Computed values

MACE-MPA-0 (machine-learned potential) run on Fe3Ni2 (space group Fmmm, #69), +1% biaxial strain in the (001) plane, other dimensions held finished: energy relative to the unstrained cell = 2.937 meV/atom, mean in-plane stress, positive in tension = 3.948 GPa
DFT-PBEsol run on Cd2SSe (space group R3m, #160), -3% biaxial strain in the (0001) plane, other dimensions held finished: energy relative to the unstrained cell = 21.76 meV/atom, mean in-plane stress, positive in tension = -4.356 GPa